Calculated properties

According to RPBE//rev-vdW-DF2, the reaction Ir(MeCp)(cod)* → Ir(MeCp)* + cod* on Ir(111) precovered with 5.6 NH per nm² (1.61 nm² cell, cod: 1,5-cyclooctadiene) (remark: the layer has a lower arrangement that the search missed; the search may have missed a lower arrangement of the layer; the path may rise further; only an estimate, as no saddle converged) has a transition-state energy referenced to the vapor-phase reactant of 2.88 eV.
At the optB88-vdW//rev-vdW-DF2 level, the reaction Ru(CH2CHCHCH2)(PhEt)* → Ru(CH2CHCHCH)(PhEt)* + H* on Ru(10-15) precovered with 11.8 H per nm² (1.69 nm² cell, PhEt: ethylbenzene) (remark: the same calculation in rev-vdW-DF2 missed its lab check on clean surfaces' barriers; the barrier may be too low, as DFT didn't follow the whole path) shows a transition-state energy referenced to the vapor-phase reactant of -2.11 eV.
According to r2SCAN+rVV10//rev-vdW-DF2, the bond-breaking step Mo(CH₂CHCHCH₂)₃* → Mo(CH₂CHCHCH₂)₂(CH₂CHCHCH)* + H* on oxygen-precovered molybdenum (110), 11.4 O nm⁻² (slab cell with a surface area of 1.75 nm²) (remark: the same calculation in rev-vdW-DF2 missed its lab check on clean surfaces' barriers; the layer has a lower arrangement that the search missed; a lower path may have been missed; any barrier to entering the layer is left out) has a transition-state energy referenced to the vapor-phase reactant of -1.75 eV.